Simulation summary

* SrHN (100) (Cmcm, #63), 12.9 Å thick film: HISS calculated minimum direct energy gap 2.126 eV
* CuHg2BS4 (I-4, #82): HSE12+SOC calculated minimum direct energy gap 1.595 eV
* cotunnite (lead dichloride), (110) facet, 5.4 Å thick film: HSEsol calculated minimum direct energy gap 4.664 eV; vs measured: bulk PbCl2 (orthorhombic, Pnma): band gap 4.88 eV (298 K)
* Cd2SnGeP4 (I-4, #82): HSE06 calculated minimum direct energy gap 1.432 eV
* strontium metavanadate (C2/c, #15): r²SCAN calculated minimum direct energy gap 3.584 eV
* Ga2PBi (I-42d), (110) surface, 10.4 Å film: HISS calculated minimum direct energy gap 1.439 eV
* CuCd2GaS4 (Cm, #8): HSE03 calculated minimum direct energy gap 0.949 eV
* SrSn2Te3 (C2/m, #12): PBEsol (remark: doubtful: it relaxed to a cell whose proportions differ from the given one's by over 8%) calculated minimum direct energy gap 0.708 eV
* W2Mo3S4Se6 (Cm, #8), isolated sheet, 2-layer slab: HSE12s calculated minimum direct energy gap 1.825 eV
* BeCdSSe (P3m1), (11-20) surface, 17.1 Å film: HISS calculated minimum direct energy gap 2.724 eV
* Sn4OF6 (P212121), (010) surface, 10.7 Å film: HSE06 calculated minimum direct energy gap 4.443 eV
* RbLiGeF6 (11-20) (P312, #149), 5.2 Å thick film: HISS+SOC calculated minimum direct energy gap 9.643 eV
* Ge2PtSe2Te2 (C2/m, #12), isolated sheet, 2-layer slab: HSE06+D3 calculated minimum direct energy gap 1.111 eV
* MgHgI2 (11-20) (R-3m, #166), 8.2 Å thick film: sX-LDA (remark: doubtful: the cells may differ in a second way, such as a distortion that only some of them made, so their differences needn't come from the stated change) calculated minimum direct energy gap 2.294 eV
* MgCd2Hg2Te5 (11-20) (R3m, #160), 6.9 Å thick film: r2SCAN+D4 calculated minimum direct energy gap 1.570 eV
* InGeTe3 (P-31m, #162), isolated sheet, 4-layer slab: rVV10 calculated minimum direct energy gap 0.223 eV